When hexagonal Sc$_{3}$NbN$_{4}$ (space group P6$_{3}$/mmc) is calculated with r2SCAN, the magnetic moment per atom is 0.00 μ_B/atom.
When tetragonal InReO$_{4}$ (space group I4$_{1}$md) is calculated with r2SCAN, the energy gain of the most stable altermagnetic configuration over the lowest non-altermagnetic one is -79.6 meV per magnetic atom.
When the (0 1 1) surface plane of monoclinic Cd$_{3}$NiCr$_{8}$S$_{16}$ (space group Cc) is calculated with r2SCAN (remark: may be polar), the E$_{surf}$ is 0.91 J m⁻².
When orthorhombic RhRu$_{2}$O$_{6}$ (space group Cmmm) is calculated with r2SCAN, the magnetic moment per atom is 0.03 μ_B/atom.
When Sr4S3 (space group R-3m) is calculated with r2SCAN, the cell volume per atom is 31.8 Å³ per atom.
When Zn3GeO5 (space group P21) (no spin) is calculated with r2SCAN, the density is 4.97 g/cm³ and the cohesive energy is 4.18 eV/atom.
When rhombohedral Zn$_{2}$AuInO$_{4}$ (space group R3m) is calculated with r2SCAN, the cell volume per atom is 13.2 Å³ per atom.
We ran r2SCAN on rhombohedral VWNi$_{2}$ (space group R-3m) and found that its density is 11.90 g/cm³, its E$_{hull}$ (compound itself excluded from the hull) is 93 meV/atom, its cohesive energy is 5.57 eV/atom and its electronic DOS g(E$_{F}$) is 0.92 per eV per atom.
When LaCo2Cu3 (space group Cmmm) is calculated with r2SCAN, the cell volume per atom is 15.1 Å³ per atom.
Measurements on FeF3 (D0_12, R-3c) find a density of 3.52 g/cm³. We ran r2SCAN+U on orthorhombic FeF$_{3}$ (space group Pnma) and found that its density is 4.38 g/cm³ and its E$_{hull}$ (compound itself excluded from the hull) is 126 meV/atom.
When tetragonal CrNb$_{12}$O$_{10}$ (space group P4/mmm) is calculated with r2SCAN, the density is 7.40 g/cm³, the E$_{hull}$ (compound itself excluded from the hull) is 45 meV/atom, the cohesive energy is 6.63 eV/atom and the electronic DOS g(E$_{F}$) is 0.33 per eV per atom.
When monoclinic ZnSnSiO$_{5}$ (space group C2/c) is calculated with r2SCAN+rVV10, the density is 4.94 g/cm³ and the cohesive energy is 5.28 eV/atom.